Computed values

reduced-density amorphous InGaZnO<sub>4</sub> (ρ = 5.24 g cm⁻³), O atom (bonded to 2 Ga and 1 Zn; 2.82 Å from the defect) at an O vacancy holding one H (charge +1; as H on metal; the missing O was bonded to 2 Ga and 1 Zn; nearest metals Ga at 1.9 Å, Zn at 2.7 Å, Ga at 3.1 Å, Zn at 3.2 Å and Ga at 3.3 Å) by r2SCAN (remark: not checked against measurements; a learned potential made the glass; without the cell's charged background, about 0.2 eV higher per unit of positive charge; with the core hole its sign may differ) => initial-state O 1s binding-energy shift (relative to its element's mean in the defect-free film) -0.34 eV, initial-state O 1s binding-energy shift (relative to the same atom without the defect) 0.01 eV